Task: estimate the DFT-r2SCAN result for Ca2YIn2 in Pnma.
Answer: mean Bader charge (Ca) 1.23 e, mean Bader charge (Y) 1.41 e and mean Bader charge (In) -1.93 e

Q: What does DFT-r2SCAN give for CrFeRh6 in P4/mmm?
A: The mean Bader charge (Cr) is 1.04 e, the mean Bader charge (Fe) is 0.77 e and the mean Bader charge (Rh) is -0.30 e.

Task: estimate the DFT-r2SCAN result for Zn6TiZr2 in P6/mmm, hexagonal.
Answer: mean Bader charge (Zr) 1.32 e, mean Bader charge (Ti) 1.24 e and mean Bader charge (Zn) -0.65 e

Q: What does DFT-r2SCAN give for Au4PtMn2 in C2/m, monoclinic?
A: The mean Bader charge (Mn) is 1.06 e, the mean Bader charge (Pt) is -0.54 e and the mean Bader charge (Au) is -0.40 e.

Task: estimate the DFT-r2SCAN result for InNb5Ta4 in P4/mmm, tetragonal.
Answer: mean Bader charge (Ta) -0.08 e, mean Bader charge (Nb) 0.19 e and mean Bader charge (In) -0.61 e

Q: What does DFT-r2SCAN give for Ti2Ta5 in I4/mmm?
A: The mean Bader charge (Ti) is 0.66 e and the mean Bader charge (Ta) is -0.27 e.

Task: estimate the DFT-r2SCAN result for LaSr2SbO6 in R-3, rhombohedral.
Answer: mean Bader charge (Sr) 1.62 e, mean Bader charge (La) 2.11 e, mean Bader charge (Sb) 3.03 e and mean Bader charge (O) -1.40 e

Q: What does DFT-r2SCAN give for AlPdLa in Pnma, orthorhombic?
A: The mean Bader charge (La) is 1.34 e, the mean Bader charge (Pd) is -2.01 e and the mean Bader charge (Al) is 0.68 e.

Task: estimate the r2SCAN+U result for PuCaCl6 in R-3, rhombohedral.
Answer: mean Bader charge (Ca) 1.63 e, mean Bader charge (Pu) 2.33 e and mean Bader charge (Cl) -0.66 e

Q: What does DFT-r2SCAN give for AlZnCu2Sr2 in Ibam, orthorhombic?
A: The mean Bader charge (Sr) is 1.23 e, the mean Bader charge (Cu) is -1.60 e, the mean Bader charge (Zn) is -0.18 e and the mean Bader charge (Al) is 0.91 e.

Q: What does DFT-r2SCAN give for Ti3NbN in C2/m?
A: The mean Bader charge (Ti) is 1.03 e, the mean Bader charge (Nb) is -1.11 e and the mean Bader charge (N) is -1.98 e.

Q: What does DFT-r2SCAN give for SnZnLa2 in Fm-3m, cubic?
A: The mean Bader charge (La) is 1.21 e, the mean Bader charge (Zn) is -0.83 e and the mean Bader charge (Sn) is -1.59 e.

Q: What does DFT-r2SCAN give for AuMg4Sc5 in P4/mmm, tetragonal?
A: The mean Bader charge (Sc) is 1.08 e, the mean Bader charge (Mg) is -0.76 e and the mean Bader charge (Au) is -2.36 e.

Q: What does DFT-r2SCAN give for Cu6LuO8 in Fm-3m, cubic?
A: The mean Bader charge (Lu) is 2.24 e, the mean Bader charge (Cu) is 1.12 e and the mean Bader charge (O) is -1.12 e.

Task: estimate the DFT-r2SCAN result for SnZrHfC in P63mc, hexagonal.
Answer: mean Bader charge (Hf) 1.66 e, mean Bader charge (Zr) 1.58 e, mean Bader charge (Sn) -1.00 e and mean Bader charge (C) -2.25 e

Q: What does r2SCAN+rVV10 give for NaYHgCl6 in P-31c?
A: The mean Bader charge (Na) is 0.89 e, the mean Bader charge (Y) is 2.19 e, the mean Bader charge (Hg) is 0.97 e and the mean Bader charge (Cl) is -0.68 e.